Fe3B in I-42m
functional: MVS
mean density of states in a window of roughly ±0.4 eV centred on E$_F$: 0.534 states/eV per atom
DOS spin polarization near E$_F$: -35.75 %
maximum local spin moment: 2.552 μ_B

Sr2HgPBi in P21/m
functional: GGA-PBEsol
incompressibility: 31 GPa

InPbSb in R3m
functional: PET-OMAD-S (machine-learned potential)
average volume per atom: 30.5 Å³/atom

TiPtTe$_4$ in P2/m, at a pressure of 6 GPa
functional: DFT-LDA
mean density of states in a window of roughly ±0.2 eV centred on E$_F$: 0.636 states/eV per atom

Ag$_5$RhPt$_2$ in P3m1
functional: MACE-MPA-0 (machine-learned potential)
average volume per atom: 16.8 Å³/atom

ordered Al$_{0.625}$Ga$_{0.375}$N in C222, uniaxially strained by -1.5% along [100]
functional: TASK
remark: doubtful
hole effective mass (harmonic mean over directions): 0.550 m₀

chalcopyrite silver indium telluride
functional: PET-OMAD-S+D3(BJ) (machine-learned potential)
incompressibility: 49 GPa
expt.: bulk modulus 29.6 GPa (chalcopyrite)

CoCu$_2$Ni$_2$ in I4mm
functional: HSE12
net spin moment: 0.74 μB per atom

Pb$_4$H$_6$Cl$_{10}$Si$_4$ in P$\bar{1}$
functional: rVV10
average volume per atom: 25.2 Å³/atom

C10H4F2O2Te in Pnma
functional: HSE06+D3
computed band-gap energy: 3.73 eV

HgPb3S3Se in R3m
functional: r²SCAN
formation energy: -0.50 eV/atom

Cr$_6$InSi in Pm$\bar{3}$, (001) plane strained biaxially by -2%
functional: r²SCAN
average volume per atom: 12.1 Å³/atom